Computed values

ordered SnSe<sub>0.5</sub>Te<sub>0.5</sub> (No. 12) by HSE06@PBE -> computed band gap 0.41 eV